wurtzite-type Al<sub>0.67</sub>Sc<sub>0.33</sub>N with magnesium substituted on 4.17% and hafnium on 4.17% of the cation sites, cell relaxed to zero stress, single Al<sub>28</sub>Sc<sub>16</sub>Hf<sub>2</sub>Mg<sub>2</sub>N<sub>48</sub> SQS, all units switched together via the layered hexagonal phase by PBEsol (remark: the same calculation in r2SCAN+rVV10 missed its lab check; probably an upper bound; real films switch at far lower fields) → forward intrinsic coercive field (maximum-slope estimate from the switching path) 5.9 MV/cm, homogeneous-switching coercive field from the path's steepest slope, backward 4.7 MV/cm
Mg-doped polar orthorhombic HfO<sub>2</sub> (Pca2₁) with Mg on 6.25% of cation sites and charge-compensating vacancies on 3.12% of O sites, ε = -2% (biaxial), (001) film, Hf<sub>30</sub>Mg<sub>2</sub>O<sub>62</sub> SQS supercell, uniform P reversal, spacer and polar layers trading places by PBEsol (remark: the same calculation in r2SCAN+rVV10 missed its lab check; real films switch at far lower fields) → forward intrinsic coercive field (maximum-slope estimate from the switching path) 12.1 MV/cm, homogeneous-switching coercive field from the path's steepest slope, backward 6.1 MV/cm
polar orthorhombic (Pca21) HfO<sub>2</sub> with Sn on 6.25% of the cation sites, biaxially strained (0%) (001) film, single Hf<sub>30</sub>Sn<sub>2</sub>O<sub>64</sub> SQS, coherent polarization reversal, O-crossing path through Pbcm (cation planes traversed) by PBEsol (remark: the same calculation in r2SCAN+rVV10 missed its lab check; real films switch at far lower fields) → forward intrinsic coercive field (maximum-slope estimate from the switching path) 17.4 MV/cm, homogeneous-switching coercive field from the path's steepest slope, backward 17.4 MV/cm
Nd-doped polar orthorhombic HfO<sub>2</sub> (Pca2₁) with Nd on 6.25% of cation sites and charge-compensating vacancies on 1.56% of O sites, (001)-oriented film at 0% epitaxial strain, biaxial, one Hf<sub>30</sub>Nd<sub>2</sub>O<sub>63</sub> special quasirandom structure, uniform switching through the t-phase by r2SCAN (remark: the same calculation in r2SCAN+rVV10 missed its lab check; the tetragonal structure is distorted; real films switch at far lower fields) → forward intrinsic coercive field (maximum-slope estimate from the switching path) 16.9 MV/cm, homogeneous-switching coercive field from the path's steepest slope, backward 11.2 MV/cm
polar orthorhombic (Pca21) Hf0.5Zr0.5O2 with Ba on 3.12% of the cation sites and Ta on 6.25% of the cation sites, stress-free, one quasi-random Zr15Hf14Ta2BaO64 cell, uniform polarization reversal with the polar and spacer layers swapping roles by PBEsol (remark: the same calculation in r2SCAN+rVV10 missed its lab check; real films switch at far lower fields) → forward intrinsic coercive field (maximum-slope estimate from the switching path) 12.2 MV/cm, homogeneous-switching coercive field from the path's steepest slope, backward 11.9 MV/cm
wurtzite GaN with Zn on 8.33% of the cation sites and Si on 8.33% of the cation sites, (0001) film at +2% biaxial strain, one quasi-random Ga40Zn4Si4N48 cell, uniform polarization reversal through the layered hexagonal structure by LDA (remark: the same calculation in r2SCAN+rVV10 missed its lab check; real films switch at far lower fields) → forward intrinsic coercive field (maximum-slope estimate from the switching path) 37.3 MV/cm, homogeneous-switching coercive field from the path's steepest slope, backward 36.8 MV/cm
wurtzite ZnO with Cd on 8.33% of the cation sites, (0001) film at +1% biaxial strain, one quasi-random Zn44Cd4O48 cell, uniform polarization reversal through the layered hexagonal structure by r2SCAN+rVV10 (remark: this method missed its lab check; real films switch at far lower fields) → forward intrinsic coercive field (maximum-slope estimate from the switching path) 23.0 MV/cm, homogeneous-switching coercive field from the path's steepest slope, backward 22.9 MV/cm
polar orthorhombic (Pca21) Hf<sub>0.5</sub>Zr<sub>0.5</sub>O<sub>2</sub> with Ti on 12.5% of the cation sites, ε = +2% (biaxial), (001) film, Hf<sub>14</sub>Zr<sub>14</sub>Ti<sub>4</sub>O<sub>64</sub> SQS supercell, uniform P reversal, spacer and polar layers trading places by LDA (remark: the same calculation in r2SCAN+rVV10 missed its lab check; real films switch at far lower fields) → forward intrinsic coercive field (maximum-slope estimate from the switching path) 39.8 MV/cm, homogeneous-switching coercive field from the path's steepest slope, backward 26.1 MV/cm